gas-phase abstraction Ni(EtCp)2 + OH → Ni(cyclo[C(CHCH3)CHCHCHCH])(EtCp) + H2O / ωB97X-D3(BJ) / Hirshfeld charge of Ni in the first product: 0.18 e / newly formed O–H bond distance in product 2: 0.96 angstrom / Mayer bond order between the newly bonded O and H atoms in the second product: 1.00 / Hirshfeld charge of the oxygen atom in the second product: -0.33 e
gas-phase reaction PH2(OH) → PH + H2O / r2SCAN-D4//PBE0-D3(BJ) (remark: not checked against measurements) / ΔH_rxn at 298 K: 194.8 kJ/mol